When bis(2,4-dimethylpentadienyl)ruthenium adsorbed on Cu$_{2}$O(100) with a bridging OH density of 5.6 nm⁻², as a model of the native oxide on Cu (A = 1.43 nm² per cell) is calculated with transition-state theory on r2SCAN+rVV10 (remark: not checked against measurements), the Arrhenius activation energy E$_{a}$,des for desorption of the intact molecule, T = 250 °C is 0.91 eV, the log10 of the pre-exponential for desorption of the adsorbed molecule without reaction, in s⁻¹, at 250 °C is 17.8, the log10 k$_{des}$ (k$_{des}$ in s⁻¹) for desorption of the intact molecule at 150 °C is 7.0, the log10 k$_{des}$ (k$_{des}$ in s⁻¹) for desorption of the intact molecule at 250 °C is 9.1, the log10 k$_{des}$ (k$_{des}$ in s⁻¹) for desorption of the intact molecule at 350 °C is 10.5 and the log10 k$_{des}$ (k$_{des}$ in s⁻¹) for desorption of the intact molecule at 450 °C is 11.5.

We ran optB88-vdW//rev-vdW-DF2 on breaking of the Br–Si bond of surface-bound SiBr, giving Br* and Si*, on Mo(110) predosed to 14.3 Si per nm² (in-plane cell area 1.12 nm²) (remark: not checked against measurements; the surface itself rearranges; the layer rearranges into a higher form than its reference, and a lower one may exist) and found that its ΔE of reaction with adsorbates at infinite separation is -0.07 eV.

When the formation of the CaBr⁺/Br⁻ ion pair in electron collisions with free CaBr$_{2}$ molecules is calculated with B2GP-PLYP-D3(BJ)//ωB97X-D3(BJ) (remark: not checked against measurements), the thermodynamic threshold (T = 0 K) is 7.06 eV.

When dicarbonyl(cyclopentadienyl)(ethyl)ruthenium adsorbed on clean (110) facet of W (A = 1.13 nm² per cell) is calculated with transition-state theory on rev-vdW-DF2//r2SCAN+rVV10 (remark: this method missed its lab check on desorption), the Arrhenius activation energy E$_{a}$,des for desorption of the intact molecule, T = 250 °C is 3.94 eV, the log10 k$_{des}$ (k$_{des}$ in s⁻¹) for desorption of the intact molecule at 150 °C is -26.0, the log10 k$_{des}$ (k$_{des}$ in s⁻¹) for desorption of the intact molecule at 250 °C is -17.0, the log10 k$_{des}$ (k$_{des}$ in s⁻¹) for desorption of the intact molecule at 350 °C is -10.9 and the log10 k$_{des}$ (k$_{des}$ in s⁻¹) for desorption of the intact molecule at 450 °C is -6.6.